DFT results

GGA-PBEsol predicts that the KAuCl2 (100) surface (space group C2/m) (film thickness 16.3 Å) has a calculated direct band gap of 3.709 eV.
WC gives In$_2$Ga$_3$AsSb$_4$ (space group Imm2, No. 44) (remark: doubtful: it includes the strain energy of another functional's geometry) a formation enthalpy of -0.11 eV/atom.
HSE06 hybrid DFT predicts that the (001) surface of Pd8InGa2 (space group Immm) (12.1 Å film) has a mean density of states in a window of roughly ±0.2 eV centred on E$_F$ of 0.230 states/eV per atom.
PET-OMat-S (machine-learned potential) gives Cu$_\text{Zn}$ in CaZnGe (space group P6$_3$/mmc, No. 194) (substituted fraction x = 1/8) a ΔE$_{sub}$ of 0.11 eV.
r²SCAN+rVV10 gives Ba$_\text{Cs}$ in Cs$_2$Sb$_2$Al$_2$O$_7$ (space group P-3m1, No. 164) (substituted fraction x = 1/6) a ΔE$_{sub}$ of -0.35 eV.
PET-OMat-S (machine-learned potential) predicts that the (110) surface of ScIrCoIn (space group F-43m) (6.7 Å film) has a surface formation energy of 1.48 J/m².
HSE03 gives V$_\text{S}$ (q = 0) (site 5 of 5) in a sheet of Pt$_3$TeS$_5$ (periodic cell with 27 atoms) a calculated widest DOS gap near the Fermi level E$_F$ of 0.654 eV and a calculated E$_{LUMO}$ − E$_{HOMO}$ of 0.654 eV.
HSE06 hybrid DFT gives cubic CaZrF$_6$ (110) (space group Fm-3m, No. 225) (thickness t = 12.0 Å) an average nearest-neighbour interatomic distance of 2.031 Å, an extent of the slab's atomic coordinates along the surface normal of 12.00 Å and a min. internuclear distance of 1.907 Å.